a bilayer of WSSe (S-W-Se from the bottom) on WSSe (Se-W-S from the bottom) midway between AbA BcB and AbA CaC stacking, at +2% biaxial strain, sites lettered from the bottom, anions in capitals
functional: DFT (LDA)
remark: not checked against measurements
total energy minus that of the AbA BcB stacking sequence: 20.41 meV per unit cell
vertical distance between the nearest atomic planes of adjacent layers: 3.001 angstrom